First-principles data

formula; space group; system; method; remark; result; observed
Fe-Pd-Ni compound FePdNi; Imm2; -; r2SCAN meta-GGA; doubtful: it includes the strain energy of another functional's geometry; formation energy -0.08 eV per atom; -
ordered BaSn₁.₅Ge₀.₅; Imm2; -; MS-B86bl; -; theoretical band gap 0.00 eV; -
NaCu2LaP2; P-3m1; -; PET-OMAD-S (machine-learned potential); -; bulk modulus 51 GPa; -
Sb2AlNAs2; P-3m1; -; OFR2; -; density of states within about 0.2 eV of the Fermi level 0.248 states/eV per atom; -
Pd-Au-In compound Pd₅AuIn₄; P4/mmm; -; MACE-MPA-0 (machine-learned potential); -; volume 17.7 Å³ per atom; -
W; -; [111] axis strained uniaxially by -2.25%; GGA-PBEsol; -; "density of states within about 0.2 eV of the Fermi level 0.457 states/eV per atom; mean Fermi velocity 8.142 10⁵ m/s; uniaxial stress, positive in tension -10.34 GPa"; -
Sr₂CaSe₃ (strontium calcium selenide); Cmcm; [001]–[010] shear strain: +1.12%; r2SCAN meta-GGA; -; "hole mass (harmonic mean over directions) 0.403 m_e; energy relative to the unstrained cell 0.266 meV/atom; shear stress 0.255 GPa"; -
α-Bi2SeO5; Aem2; +4.5% biaxial strain in the (010) plane; HSE06+D3(BJ); -; theoretical band gap 4.29 eV; -
LiSr₂AuO₄ (lithium strontium gold oxide); P4/mmm; (001) plane strained biaxially by +2%; GGA-PBEsol; -; volume 14.1 Å³ per atom; -
Ga₂In₂BAs₅; C2; -; PBEsol+D3; doubtful: it includes the strain energy of another functional's geometry; energy relative to the I-4m2 order -0.160 meV/atom; -
hexagonal ZnTe; P6₃mc; (101̄0)-plane biaxial strain: -2.4%, cell clamped out of plane; DFT-LDA; doubtful: the result may owe much to the strain of another method's geometry; electron effective mass 0.08 electron masses; unstrained ZnTe (F-43m): electron mass = 0.124 m_e (conduction band edge)
Bi₂Sr₅OTe; P4/mmm; -; SevenNet-0 (machine-learned potential); -; lowest optical phonon at the zone centre (negative if imaginary) -41.26 cm⁻¹; -
ZnCu₂SiTe₂Se₂; Fmm2; P = 8 GPa; optPBE-vdW; -; volume 22.3 Å³ per atom; -
thiogallate-type Al₂CdSe₄; -; (001) plane strained biaxially by +0.8%; r2SCAN meta-GGA; -; "energy relative to the unstrained cell 0.376 meV/atom; mean in-plane stress, positive in tension 0.333 GPa"; -
InGe₂Te₃; Immm; -; r2SCAN+SOC; doubtful: it includes the strain energy of another functional's geometry; formation energy -0.11 eV per atom; -
YCo2NiGa4; R-3m; -1% uniaxial strain along [0001]; HISS; -; theoretical band gap 0.00 eV; -
Na₃P (sodium phosphide); Pm3̄m; -; MACE-MPA-0 (machine-learned potential); -; "shear modulus (Hill average) 7.83 GPa; Young's modulus (Hill average) 19.75 GPa; elastic constant C11 37.15 GPa; elastic constant C12 2.15 GPa; elastic constant C44 4.25 GPa; Poisson's ratio (Hill average) 0.262"; -
Ti2Si2O7; C2/m; +2.25% uniaxial strain along [010], other dimensions held; GGA-PBEsol; -; "mean distance to the nearest neighbour 1.710 Å; shortest distance from Ti to its first shell of neighbours 2.037 Å; longest distance from Ti to its first shell of neighbours 2.100 Å"; -
Sc-Pt-Cd compound ScPt₂Cd; P4/mmm; P = 5 GPa; SCAN; -; "density of states within about 0.2 eV of the Fermi level 0.245 states/eV per atom; mean Fermi velocity 8.599 10⁵ m/s"; -
AgCuSbO₃; Pc; P = 5 GPa; r2SCAN50+SOC; -; theoretical smallest direct gap 5.669 eV; -
LaH₂I; R3̄m; -; r2SCAN+D3(BJ); -; "elastic constant C33 38.98 GPa; elastic constant C44 9.13 GPa; Poisson's ratio (Hill average) 0.239"; -
CaFeC (calcium iron carbide); P4/nmm; -; PET-OMat-S (machine-learned potential); -; bulk modulus 44 GPa; -
Zr₃TiSSe₇; P3m1; -; PBEsol+DMFT; -; "largest lasting moment of a d shell in the paramagnet 0.044 μB; largest instantaneous moment of a d shell 1.440 μB"; -
HfCr₃Al₂C₂ (hafnium chromium aluminum carbide); P3m1; -; MS-PBEl; -; volume 12.3 Å³ per atom; -